DFT results

Formula & System & Functional & Remark & Distance between La and the closest atom [Å] \\
\hline
interstitial La in amorphous Al3O3N & for q = +2, averaged over cells with only the lowest-energy site of each counted & DFT-r2SCAN & this method missed its lab check; a learned potential made the glass; charge or spin leaves the guest in some cells & 2.27 \\